First-principles data

## Si dangling bond (three C back bonds) near the interface of SiO2 with the polar faces of 4H-SiC, 0.8 Å into the 4H-SiC from interface 1, the Si face, (0001), of 4H-SiC against SiO2, total charge 0, reaction: Si-H + HF → Si-F + H2
HSE06 results
remark: one path at one site in one model; not checked against measurements
forward barrier height: 1.53 eV
activation energy for the reverse reaction, Ea,r: 2.01 eV
ΔE_rxn: -0.48 eV

## an N dangling bond (backed by two Si) near the interface of Si3N4 on the polar faces of Al0.25Ga0.75N, 3.3 Å into the amorphous Si3N4 from interface 1, the metal face, (0001), of Al0.25Ga0.75N against Si3N4, total charge 0, reaction: N• + H2 → N-H + H
HSE06 results
remark: one path at one site in one model; not checked against measurements
forward barrier height: 0.23 eV
activation energy for the reverse reaction, Ea,r: 0.81 eV
ΔE_rxn: -0.58 eV

## an O vacancy near the interface of amorphous ZrO2 on amorphous SiO2, 5.4 Å into the amorphous SiO2 from interface 1, total charge 0, reaction: Si-Si + H2 → Si-H + H-Si
HSE06 results
remark: one path at one site in one model; may include a change elsewhere in the stack; not checked against measurements
forward barrier height: 2.43 eV
activation energy for the reverse reaction, Ea,r: 2.41 eV
ΔE_rxn: 0.02 eV

## As dangling bond (backed by two Ga and one As) near the interface of Al2O3 on As-terminated GaAs(001), 1.2 Å into the GaAs from interface 1, the upper As-terminated (001) face of GaAs against Al2O3, total charge 0, reaction: As• + H2 → As-H + H
RPBE results
remark: one path at one site in one model; a route with other bond changes is lower; the released atom ends up bonded, not free; not checked against measurements
forward barrier height: 0.93 eV
activation energy for the reverse reaction, Ea,r: 0.45 eV